| compound | space group | theory | result |
|---|---|---|---|
| CsYIn₂I₆ | R3, rhombohedral | r2SCAN+rVV10 | principal EFG component Vzz at the Cs site 2.48 ×10²¹ V/m²; quadrupole asymmetry parameter for cesium 0.00; Cs NQCC (absolute value) 0.206 MHz; highest pure quadrupole resonance frequency of cesium 0.044 MHz; principal EFG component Vzz at the Y site -0.69 ×10²¹ V/m²; quadrupole asymmetry parameter for yttrium 0.00 |
| Pd₅CdSe | P4/mmm, tetragonal | r2SCAN meta-GGA | principal EFG component Vzz at the Cd site -0.30 ×10²¹ V/m²; quadrupole asymmetry parameter for cadmium 0.00 |